Relaxed structures from a DFT study of ZnO (P63mc); wurtzite structure, in compression along [10-10]

They can include metastable forms, forms that only their symmetry keeps from distorting, and reference structures, such as a clean host or a free molecule. Many lattices were held, and may come from another functional.

The crystal (ZnO), relaxed in r2SCAN with its compressive strain held at 0.8% and its other strains free:
{"group": "Cmc2_1", "cell": {"a": 3.253, "b": 5.567, "c": 5.227}, "sites": [["O", "4a", 0, 0.3318, 0.8779], ["Zn", "4a", 0, 0.3329, 0.4991]]}

The crystal (ZnO), relaxed in r2SCAN with its compressive strain held at 2% and its other strains free:
{"group": "Cmc2_1", "cell": {"a": 3.271, "b": 5.5, "c": 5.243}, "sites": [["O", "4a", 0, 0.3298, 0.8771], ["Zn", "4a", 0, 0.3316, 0.4999]]}

The crystal (ZnO), relaxed in r2SCAN with its compressive strain held at 4% and its other strains free:
{"group": "Cmc2_1", "cell": {"a": 3.304, "b": 5.387, "c": 5.266}, "sites": [["O", "4a", 0, 0.3255, 0.8759], ["Zn", "4a", 0, 0.3302, 0.5011]]}

The crystal (ZnO), relaxed in r2SCAN with its compressive strain held at 6% and its other strains free:
{"group": "Cmc2_1", "cell": {"a": 3.34, "b": 5.275, "c": 5.282}, "sites": [["O", "4a", 0, 0.321, 0.8749], ["Zn", "4a", 0, 0.3283, 0.5021]]}

The crystal (ZnO), relaxed in r2SCAN with its compressive strain held at 8% and its other strains free:
{"group": "Cmc2_1", "cell": {"a": 3.38, "b": 5.163, "c": 5.291}, "sites": [["O", "4a", 0, 0.3165, 0.8745], ["Zn", "4a", 0, 0.3255, 0.5025]]}

The crystal (ZnO), relaxed in r2SCAN with its compressive strain held at 10% and its other strains free:
{"group": "Cmc2_1", "cell": {"a": 3.423, "b": 5.051, "c": 5.294}, "sites": [["O", "4a", 0, 0.1893, 0.1258], ["Zn", "4a", 0, 0.1769, 0.4972]]}

The crystal (ZnO), relaxed in r2SCAN with its compressive strain held at 12% and its other strains free:
{"group": "Cmc2_1", "cell": {"a": 3.47, "b": 4.938, "c": 5.29}, "sites": [["O", "4a", 0, 0.1959, 0.1259], ["Zn", "4a", 0, 0.1793, 0.4971]]}

The crystal (ZnO), relaxed in r2SCAN with its compressive strain held at 16% and its other strains free:
{"group": "Cmc2_1", "cell": {"a": 3.583, "b": 4.714, "c": 5.249}, "sites": [["O", "4a", 0, 0.2894, 0.8757], ["Zn", "4a", 0, 0.3124, 0.5013]]}

The crystal (ZnO), relaxed in r2SCAN with its compressive strain held at 14% and its other strains free:
{"group": "Cmc2_1", "cell": {"a": 3.522, "b": 4.826, "c": 5.276}, "sites": [["O", "4a", 0, 0.2965, 0.8746], ["Zn", "4a", 0, 0.3179, 0.5024]]}

The crystal (ZnO), relaxed in r2SCAN with its compressive strain held at 18% and its other strains free:
{"group": "Cmc2_1", "cell": {"a": 3.658, "b": 4.602, "c": 5.201}, "sites": [["O", "4a", 0, 0.2812, 0.8781], ["Zn", "4a", 0, 0.304, 0.4989]]}

The crystal (ZnO), relaxed in PBEsol with its compressive strain held at 0.8% and its other strains free:
{"group": "Cmc2_1", "cell": {"a": 3.244, "b": 5.552, "c": 5.228}, "sites": [["O", "4a", 0, 0.3319, 0.8774], ["Zn", "4a", 0, 0.3327, 0.4996]]}

The crystal (ZnO), relaxed in PBEsol with its compressive strain held at 2% and its other strains free:
{"group": "Cmc2_1", "cell": {"a": 3.262, "b": 5.485, "c": 5.243}, "sites": [["O", "4a", 0, 0.3298, 0.8766], ["Zn", "4a", 0, 0.3317, 0.5004]]}

The crystal (ZnO), relaxed in PBEsol with its compressive strain held at 4% and its other strains free:
{"group": "Cmc2_1", "cell": {"a": 3.295, "b": 5.373, "c": 5.265}, "sites": [["O", "4a", 0, 0.3257, 0.8754], ["Zn", "4a", 0, 0.33, 0.5016]]}

The crystal (ZnO), relaxed in PBEsol with its compressive strain held at 6% and its other strains free:
{"group": "Cmc2_1", "cell": {"a": 3.33, "b": 5.261, "c": 5.281}, "sites": [["O", "4a", 0, 0.3211, 0.8746], ["Zn", "4a", 0, 0.3282, 0.5024]]}

The crystal (ZnO), relaxed in PBEsol with its compressive strain held at 8% and its other strains free:
{"group": "Cmc2_1", "cell": {"a": 3.369, "b": 5.149, "c": 5.292}, "sites": [["O", "4a", 0, 0.1841, 0.1261], ["Zn", "4a", 0, 0.1737, 0.4969]]}

The crystal (ZnO), relaxed in PBEsol with its compressive strain held at 10% and its other strains free:
{"group": "Cmc2_1", "cell": {"a": 3.41, "b": 5.037, "c": 5.299}, "sites": [["O", "4a", 0, 0.1901, 0.1266], ["Zn", "4a", 0, 0.1758, 0.4964]]}

The crystal (ZnO), relaxed in PBEsol with its compressive strain held at 12% and its other strains free:
{"group": "Cmc2_1", "cell": {"a": 3.454, "b": 4.925, "c": 5.3}, "sites": [["O", "4a", 0, 0.3035, 0.8731], ["Zn", "4a", 0, 0.3219, 0.5039]]}

The crystal (ZnO), relaxed in PBEsol with its compressive strain held at 16% and its other strains free:
{"group": "Cmc2_1", "cell": {"a": 3.561, "b": 4.701, "c": 5.268}, "sites": [["O", "4a", 0, 0.2885, 0.8742], ["Zn", "4a", 0, 0.3143, 0.5028]]}

The crystal (ZnO), relaxed in PBEsol with its compressive strain held at 18% and its other strains free:
{"group": "Cmc2_1", "cell": {"a": 3.628, "b": 4.589, "c": 5.232}, "sites": [["O", "4a", 0, 0.2805, 0.8758], ["Zn", "4a", 0, 0.3074, 0.5012]]}

The crystal (ZnO), relaxed in PBEsol with its compressive strain held at 14% and its other strains free:
{"group": "Cmc2_1", "cell": {"a": 3.505, "b": 4.813, "c": 5.288}, "sites": [["O", "4a", 0, 0.2963, 0.8735], ["Zn", "4a", 0, 0.3185, 0.5035]]}

The crystal (ZnO), relaxed in RPBE with its compressive strain held at 0.8% and its other strains free:
{"group": "Cmc2_1", "cell": {"a": 3.331, "b": 5.704, "c": 5.367}, "sites": [["O", "4a", 0, 0.168, 0.1223], ["Zn", "4a", 0, 0.1672, 0.5007]]}

The crystal (ZnO), relaxed in RPBE with its compressive strain held at 2% and its other strains free:
{"group": "Cmc2_1", "cell": {"a": 3.349, "b": 5.635, "c": 5.381}, "sites": [["O", "4a", 0, 0.33, 0.8769], ["Zn", "4a", 0, 0.332, 0.5001]]}

The crystal (ZnO), relaxed in RPBE with its compressive strain held at 4% and its other strains free:
{"group": "Cmc2_1", "cell": {"a": 3.38, "b": 5.52, "c": 5.401}, "sites": [["O", "4a", 0, 0.1737, 0.3759], ["Zn", "4a", 0, 0.1695, 0.0011]]}

The crystal (ZnO), relaxed in RPBE with its compressive strain held at 6% and its other strains free:
{"group": "Cmc2_1", "cell": {"a": 3.414, "b": 5.405, "c": 5.419}, "sites": [["O", "4a", 0, 0.178, 0.1251], ["Zn", "4a", 0, 0.1712, 0.4979]]}

The crystal (ZnO), relaxed in RPBE with its compressive strain held at 8% and its other strains free:
{"group": "Cmc2_1", "cell": {"a": 3.451, "b": 5.29, "c": 5.433}, "sites": [["O", "4a", 0, 0.3173, 0.8741], ["Zn", "4a", 0, 0.3271, 0.5029]]}

The crystal (ZnO), relaxed in RPBE with its compressive strain held at 10% and its other strains free:
{"group": "Cmc2_1", "cell": {"a": 3.49, "b": 5.175, "c": 5.44}, "sites": [["O", "4a", 0, 0.1882, 0.3735], ["Zn", "4a", 0, 0.1747, 0.0035]]}

The crystal (ZnO), relaxed in RPBE with its compressive strain held at 12% and its other strains free:
{"group": "Cmc2_1", "cell": {"a": 3.533, "b": 5.06, "c": 5.441}, "sites": [["O", "4a", 0, 0.3057, 0.8731], ["Zn", "4a", 0, 0.3232, 0.5039]]}

The crystal (ZnO), relaxed in RPBE with its compressive strain held at 14% and its other strains free:
{"group": "Cmc2_1", "cell": {"a": 3.581, "b": 4.945, "c": 5.437}, "sites": [["O", "4a", 0, 0.2011, 0.373], ["Zn", "4a", 0, 0.1791, 0.004]]}

The crystal (ZnO), relaxed in RPBE with its compressive strain held at 18% and its other strains free:
{"group": "Cmc2_1", "cell": {"a": 3.698, "b": 4.715, "c": 5.398}, "sites": [["O", "4a", 0, 0.2154, 0.3744], ["Zn", "4a", 0, 0.189, 0.0026]]}

The crystal (ZnO), relaxed in RPBE with its compressive strain held at 16% and its other strains free:
{"group": "Cmc2_1", "cell": {"a": 3.636, "b": 4.83, "c": 5.423}, "sites": [["O", "4a", 0, 0.2079, 0.3735], ["Zn", "4a", 0, 0.1836, 0.0035]]}
